Computed values

DFT-PBE predicts that the (100) face of tetragonal Sr2TiSnO6 in I4/m (8.4 Å thick) has an ionization potential (IP) of 6.27 eV. HSEsol predicts that a nanosheet of orthorhombic MoSeTe in Pmn2_1 (4-layer slab) (remark: doubtful: the step to a band edge, which was taken from another method's bands, may not hold here) has an ionization potential (IP) of 5.35 eV. HSE06@PBE predicts that a nanosheet of monoclinic WMoSTe3 in Cm (layer number N = 1) (remark: doubtful) has an ionization potential (IP) of 5.29 eV. PBEsol+D3(BJ) gives a sheet of BiInSe3 in R3m (1 layer) (remark: doubtful) an ionization potential (IP) of 6.11 eV. DFT-PBE gives the (100) face of orthorhombic In4GaAs5 in Imm2 (6.5 Å thick) an ionization potential (IP) of 4.93 eV. DFT-PBE predicts that a nanosheet of rhombohedral BiSbSe3 in R3m (3-layer slab) (remark: doubtful) has an ionization potential (IP) of 5.34 eV. DFT-r2SCAN gives a nanosheet of TiPBr (remark: doubtful) an ionization potential (IP) of 5.81 eV. PBEsol+D3 gives the (11-20) face of trigonal Ga3PAsSb in P3m1 (4.1 Å thick) an ionization potential (IP) of 5.11 eV.